{"compound": "orthorhombic barium aluminum oxide Ba2Al6O11", "space_group": "Pnnm", "method": "PBE0", "high-frequency dielectric constant ε_∞": 2.93, "lowest Γ-point optical vibrational wavenumber [cm^-1]": 44, "frequency of the highest optical mode at the Γ point (LO–TO splitting included) [cm^-1]": 939}
{"compound": "trigonal potassium vanadium oxide K3V5O14", "space_group": "P31m", "method": "r²SCANh", "high-frequency dielectric constant ε_∞": 3.80, "lowest Γ-point optical vibrational wavenumber [cm^-1]": 65, "frequency of the highest optical mode at the Γ point (LO–TO splitting included) [cm^-1]": 1086}
{"compound": "1:2 ordered perovskite Ba3MgNb2O9", "method": "r2SCAN", "high-frequency dielectric constant ε_∞": 4.49, "lowest Γ-point optical vibrational wavenumber [cm^-1]": 99, "frequency of the highest optical mode at the Γ point (LO–TO splitting included) [cm^-1]": 789}
{"compound": "orthorhombic potassium thallium bromide KTlBr4", "space_group": "Pnna", "method": "r²SCANh", "high-frequency dielectric constant ε_∞": 3.18, "lowest Γ-point optical vibrational wavenumber [cm^-1]": 17, "frequency of the highest optical mode at the Γ point (LO–TO splitting included) [cm^-1]": 212}
{"compound": "tetragonal ordered Mg0.25Hg0.25Zn0.5S", "space_group": "I-42m", "method": "r²SCANh", "high-frequency dielectric constant ε_∞": 5.24, "lowest Γ-point optical vibrational wavenumber [cm^-1]": 54, "frequency of the highest optical mode at the Γ point (LO–TO splitting included) [cm^-1]": 402}
{"compound": "Ca3FeGe2O8", "space_group": "Pmc21", "method": "HSE06, on the structure from r²SCAN+U", "high-frequency dielectric constant ε_∞": 3.10}
{"compound": "orthorhombic potassium sodium manganese oxide K2NaMnO4", "space_group": "Fddd", "method": "HSE06, on the structure from r²SCAN+U", "high-frequency dielectric constant ε_∞": 2.79}
{"compound": "orthorhombic ordered Sc0.25Al0.75N", "space_group": "Amm2", "method": "r2SCAN", "high-frequency dielectric constant ε_∞": 4.92, "lowest Γ-point optical vibrational wavenumber [cm^-1]": 182, "frequency of the highest optical mode at the Γ point (LO–TO splitting included) [cm^-1]": 852}
{"compound": "monoclinic barium molybdenum oxide Ba3Mo2O9", "space_group": "C2/c", "method": "HSE06", "high-frequency dielectric constant ε_∞": 4.10, "lowest Γ-point optical vibrational wavenumber [cm^-1]": 34, "frequency of the highest optical mode at the Γ point (LO–TO splitting included) [cm^-1]": 905}
{"compound": "rhombohedral Gd6TeO12", "space_group": "R-3", "method": "HSE06, on the structure from r²SCAN", "high-frequency dielectric constant ε_∞": 3.84}
{"compound": "tetragonal Cd5OS4", "space_group": "I-4", "method": "r2SCAN", "high-frequency dielectric constant ε_∞": 5.71}
{"compound": "MgTe", "space_group": "F-43m", "method": "r2SCAN", "high-frequency dielectric constant ε_∞": 4.96, "lowest Γ-point optical vibrational wavenumber [cm^-1]": 238, "frequency of the highest optical mode at the Γ point (LO–TO splitting included) [cm^-1]": 288, "average frequency of the IR-active modes [cm^-1]": 238}
{"compound": "cubic indium vanadium oxide In3VO6", "space_group": "Ia-3", "method": "PBEsol+U, on the structure from r²SCAN+U", "high-frequency dielectric constant ε_∞": 5.07}
{"compound": "monoclinic Sr2P6O17", "space_group": "P21", "method": "r2SCAN", "high-frequency dielectric constant ε_∞": 2.51, "lowest Γ-point optical vibrational wavenumber [cm^-1]": 46, "frequency of the highest optical mode at the Γ point (LO–TO splitting included) [cm^-1]": 1385, "average frequency of the IR-active modes [cm^-1]": 127}
{"compound": "orthorhombic lanthanum bismuth selenide La3BiSe6", "space_group": "Cmc21", "method": "r2SCAN", "high-frequency dielectric constant ε_∞": 7.71, "lowest Γ-point optical vibrational wavenumber [cm^-1]": 12, "frequency of the highest optical mode at the Γ point (LO–TO splitting included) [cm^-1]": 208, "average frequency of the IR-active modes [cm^-1]": 103}
{"compound": "monoclinic LiGaSi2Se6", "space_group": "Cc", "method": "HSEsol", "high-frequency dielectric constant ε_∞": 5.37, "lowest Γ-point optical vibrational wavenumber [cm^-1]": 41, "frequency of the highest optical mode at the Γ point (LO–TO splitting included) [cm^-1]": 504}
{"compound": "spinel MnFe2O4", "space_group": "Fd-3m", "method": "HSE06, on the structure from r²SCAN+U", "high-frequency dielectric constant ε_∞": 5.33}
{"compound": "tetragonal Ce3GeO8", "space_group": "I-42m", "method": "r2SCAN", "high-frequency dielectric constant ε_∞": 6.42, "lowest Γ-point optical vibrational wavenumber [cm^-1]": 96, "frequency of the highest optical mode at the Γ point (LO–TO splitting included) [cm^-1]": 697, "average frequency of the IR-active modes [cm^-1]": 191}
{"compound": "tetragonal Cu2BeSiTe4", "space_group": "I-42m", "method": "r2SCAN", "high-frequency dielectric constant ε_∞": 10.71}
{"compound": "InPS4", "space_group": "I-4", "method": "HSE06", "high-frequency dielectric constant ε_∞": 4.76, "lowest Γ-point optical vibrational wavenumber [cm^-1]": 81, "frequency of the highest optical mode at the Γ point (LO–TO splitting included) [cm^-1]": 594}
{"compound": "hexagonal indium gallium sulfide InGaS3", "space_group": "P61", "method": "r²SCANh", "high-frequency dielectric constant ε_∞": 5.20, "lowest Γ-point optical vibrational wavenumber [cm^-1]": 40, "frequency of the highest optical mode at the Γ point (LO–TO splitting included) [cm^-1]": 399}
{"compound": "tetragonal thulium silver sulfide TmAgS2", "space_group": "I41md", "method": "r²SCANh", "high-frequency dielectric constant ε_∞": 6.42, "lowest Γ-point optical vibrational wavenumber [cm^-1]": 17, "frequency of the highest optical mode at the Γ point (LO–TO splitting included) [cm^-1]": 326}
{"compound": "monoclinic GeSi2O6", "space_group": "C2/c", "method": "r2SCAN", "high-frequency dielectric constant ε_∞": 2.36, "lowest Γ-point optical vibrational wavenumber [cm^-1]": 27, "frequency of the highest optical mode at the Γ point (LO–TO splitting included) [cm^-1]": 1211}
{"compound": "Mg3CdS4", "space_group": "Pmn21", "method": "r2SCAN", "high-frequency dielectric constant ε_∞": 4.11}
{"compound": "hexagonal silver aluminum oxide AgAlO2", "space_group": "P63/mmc", "method": "r²SCAN0", "high-frequency dielectric constant ε_∞": 4.57, "lowest Γ-point optical vibrational wavenumber [cm^-1]": 42, "frequency of the highest optical mode at the Γ point (LO–TO splitting included) [cm^-1]": 860}
{"compound": "Sr3Mg2O5", "space_group": "Immm", "method": "r2SCAN", "high-frequency dielectric constant ε_∞": 3.64, "lowest Γ-point optical vibrational wavenumber [cm^-1]": -149, "frequency of the highest optical mode at the Γ point (LO–TO splitting included) [cm^-1]": 665}
{"compound": "chalcopyrite CuGaS2", "space_group": "I-42d", "lab value": "electronic permittivity 6.15 (298 K)", "method": "HSEsol", "high-frequency dielectric constant ε_∞": 6.47, "lowest Γ-point optical vibrational wavenumber [cm^-1]": 84, "frequency of the highest optical mode at the Γ point (LO–TO splitting included) [cm^-1]": 406, "average frequency of the IR-active modes [cm^-1]": 261}
{"compound": "rhombohedral BaGa2Sb2O7", "space_group": "R32", "method": "HSE06", "high-frequency dielectric constant ε_∞": 3.20, "lowest Γ-point optical vibrational wavenumber [cm^-1]": 37, "frequency of the highest optical mode at the Γ point (LO–TO splitting included) [cm^-1]": 926}
{"compound": "orthorhombic cerium zirconium oxide CeZr6O14", "space_group": "Pmm2", "method": "r²SCANh", "high-frequency dielectric constant ε_∞": 5.02, "lowest Γ-point optical vibrational wavenumber [cm^-1]": 34, "frequency of the highest optical mode at the Γ point (LO–TO splitting included) [cm^-1]": 760}
{"compound": "orthorhombic strontium vanadium oxide Sr4V4O11", "space_group": "Cmmm", "method": "HSE06, on the structure from r²SCAN+U", "remark": "relaxed again into space group C2/m", "high-frequency dielectric constant ε_∞": 5.25}
{"compound": "TaWO5", "space_group": "C2/c", "method": "HSE06, on the structure from r²SCAN+U", "high-frequency dielectric constant ε_∞": 5.50}
{"compound": "forsterite (Mg2SiO4)", "method": "r²SCAN0", "high-frequency dielectric constant ε_∞": 2.61, "lowest Γ-point optical vibrational wavenumber [cm^-1]": 105, "frequency of the highest optical mode at the Γ point (LO–TO splitting included) [cm^-1]": 1111}